[r2SCAN meta-GGA] orthorhombic Pd5Te4 (Pmm2, No. 25): density = 8.35 g/cm³, energy above competing phases = 107 meV/atom, cohesive energy = 3.57 eV/atom, states at Fermi level = 0.83 per eV per atom
[HSE06 hybrid DFT] cubic Ac4Ge3 (I-43d, No. 220): calculated band gap = 0.00 eV